Simulation summary

Within r²SCAN, a dilute Ga dopant in Zr₂Mo₂C₃ in No. 12 is found to have a dissolution energy of gallium of 2.27 eV, an E_sol(Ga) at the solubility limit of 2.88 eV and a ΔV_rel(Ga) of 0.5 Å^3.